Computed values

bare Co(0001) surface, surface Co atom (bonded to 9 Co, and to C and S of the adsorbate; 0.3 Å above the adsorbate-free surface's top heavy atom) beside reacted thiophene (rearranged), surface coverage 1.19 nm⁻²
functional: RPBE ΔSCF on r2SCAN+rVV10 geometries
remark: its lab check passed, but had no case like this; other products may be lower; about the mean of a spin-split line
Co 2p3/2 chemical shift referenced to the substrate's own Co 2p3/2 line: 0.04 eV